Formula; Symmetry; Functional; Result
AgSn2SeS3; R-3m; r2SCAN+rVV10; ρλ figure of merit along the worst transport axis 29.6 ×10⁻¹⁶ Ω m²
YAg8Al4; I4/mmm; DFT-r2SCAN; ρλ figure of merit along the worst transport axis 17.0 ×10⁻¹⁶ Ω m²
Mg₂IrAg; P4/mmm, #123; DFT-r2SCAN; ρλ figure of merit along the worst transport axis 14.2 ×10⁻¹⁶ Ω m²
MgIrAuZn; Pmmm, #47; DFT-r2SCAN; ρλ figure of merit along the worst transport axis 19.6 ×10⁻¹⁶ Ω m²
LiSrGa; I4/mmm, #139; DFT-r2SCAN; ρλ figure of merit along the worst transport axis 120 ×10⁻¹⁶ Ω m²
Ta₆Mn₅Co; Immm, #71; DFT-r2SCAN; "ρλ figure of merit along the worst transport axis 23.9 ×10⁻¹⁶ Ω m²; transport spin polarization -30 %"
YZr₂Pd₉; P4/mmm, #123; DFT-r2SCAN; ρλ figure of merit along the worst transport axis 41.1 ×10⁻¹⁶ Ω m²
Th₂Ru₆C₅; P4/mbm, #127; DFT-r2SCAN; ρλ figure of merit along the worst transport axis 23.8 ×10⁻¹⁶ Ω m²
CaLaSe2; I41/amd; r2SCAN+rVV10; ρλ figure of merit along the worst transport axis 31.4 ×10⁻¹⁶ Ω m²
Cu₁₁P₃; Amm2, #38; DFT-r2SCAN; ρλ figure of merit along the worst transport axis 51.1 ×10⁻¹⁶ Ω m²
BaAuIn₂Al; I4mm, #107; DFT-r2SCAN; ρλ figure of merit along the worst transport axis 20.2 ×10⁻¹⁶ Ω m²
BaRhPt₂Ga₄; R3̄m, #166; DFT-r2SCAN; ρλ figure of merit along the worst transport axis 34.6 ×10⁻¹⁶ Ω m²
Tc₂O₅; C2/c, #15; DFT-r2SCAN; ρλ figure of merit along the worst transport axis 51.2 ×10⁻¹⁶ Ω m²
Ti₂Ni₂Zn₃; R3̄m, #166; DFT-r2SCAN; ρλ figure of merit along the worst transport axis 33.6 ×10⁻¹⁶ Ω m²
Ca₂YHfSb₄; P2/m, #10; r2SCAN+rVV10; ρλ figure of merit along the worst transport axis 63.8 ×10⁻¹⁶ Ω m²
Hf2TaVGe2; Immm; DFT-r2SCAN; ρλ figure of merit along the worst transport axis 21.6 ×10⁻¹⁶ Ω m²